First-principles data

Within SCAN, Nb₄Mo₂Si₃Ge in Amm2 (remark: doubtful: it includes the strain energy of another functional's geometry) is found to have an enthalpy of mixing ΔH_mix from the P4/mbm end members Nb₂MoSi₂ and Nb₂MoGe₂ of 2.020 meV atom⁻¹.